freestanding Al2O3 thin film with (100) surfaces and 6 cation layers derived from the bulk θ structure (C2/m), orientation referred to a 11.8 Å × 2.9 Å × 5.6 Å cell, in-plane strain ε_xx = ε_yy = +2%, uncovered faces | HSE06 on r²SCAN+rVV10 geometries (remark: not checked against measurements; the k-mesh can miss a band edge) | ionisation energy I (mean of top and bottom faces): 7.80 eV | E_vac − E_CBM averaged over both faces: 1.87 eV | calculated E_g (counting any surface states): 5.92 eV
clean Mo(110), ordered monolayer of the thiol C18H38S (R-SH → RS* + ½ H2, R = octadecyl), coverage 3.58 molecules nm⁻², 1 per surface cell | r²SCAN+rVV10 on rev-vdW-DF2 geometries (remark: this kind of calculation missed its lab check; such changes were mostly too negative) | coating-induced work function change: -1.68 eV
*CCHO + *O → *CCO + *OH on Ru(10-15) | r²SCAN+rVV10//rev-vdW-DF2 (remark: not checked against measurements) | surface reaction energy ΔE, each adsorbate in its own cell: 0.51 eV
single gas-phase pair of neutral Mg and Rb atoms, lowest electronic state found, unrestricted calculation | scalar-relativistic r²SCAN | N_α − N_β at R = 3 Å: 1 | N_α − N_β at R = 3.25 Å: 1 | N_α − N_β at R = 3.5 Å: 1